DFT results

Compound	Symmetry	System	Theory	Remark	Energy of formation [eV]
orthorhombic PbSr₂Ge₂	Cmmm	neutral O in an interstitial position, 30-atom host supercell, chemical potentials taken from the elemental phases	PBEsol	-	-3.01
triclinic Nb₃Se₅	P1	neutral Se vacancy (site 7 of 10), 48-atom supercell, Nb-rich conditions	MACE-MPA-0+D3(BJ) (machine-learned potential)	-	1.62
Ge4Si	Cm	neutral Ge vacancy (site 5 of 8), 50-atom cell, Ge-rich	MACE-MPA-0 (machine-learned potential)	-	2.06
TiW4CN4	Amm2	neutral N vacancy (site 4 of 4), 50-atom cell, from the pure elements	BEEF-vdW	doubtful: it includes the strain energy of another functional's geometry	3.30
hexagonal NaRb₂P	P6₃/mmc	neutral Rb vacancy, 32-atom host supercell, chemical potentials taken from the elemental phases	r2SCAN+D4	doubtful	1.07
triclinic H₄MnPO₅F	P-1	neutral H vacancy (site 2 of 4), 24-atom host supercell, chemical potentials taken from the elemental phases	HSE06	doubtful: it includes the strain energy of another functional's geometry	1.67
hexagonal AlAu₂Y₃Mg₃	P-62m	neutral Al on the Au site, 27-atom host supercell, chemical potentials taken from the elemental phases	WC	doubtful: it includes the strain energy of another functional's geometry	1.13
orthorhombic Sn₂MgO₃	Pmmn	neutral Mg on the Sn site, 24-atom host supercell, chemical potentials taken from the elemental phases	LDA	doubtful: it includes the strain energy of another functional's geometry	-1.81
tetragonal Al₅CoSc	P4/mmm	neutral Al on the Sc site, 28-atom host supercell, chemical potentials taken from the elemental phases	PET-OMat-S (machine-learned potential)	-	2.64
monoclinic Pd₉SrBa₂	C2/m	neutral Ba self-interstitial, 36-atom host supercell, chemical potentials taken from the elemental phases	PBEsol	-	1.61
tetragonal GaGe₂Sb	I-42d	neutral Sb on the Ga site, 32-atom host supercell, chemical potentials taken from the elemental phases	HSE06	doubtful: it includes the strain energy of another functional's geometry	1.88
Sn7Ge7Si2	P3m1	neutral Ge vacancy (site 1 of 7), 48-atom cell, from the pure elements	LDA	doubtful: it includes the strain energy of another functional's geometry	2.36